First-principles data

Li4Co3Sn3Sb2O16 [Cm]
functional: r²SCAN+U+rVV10
calculated E_gap: 1.07 eV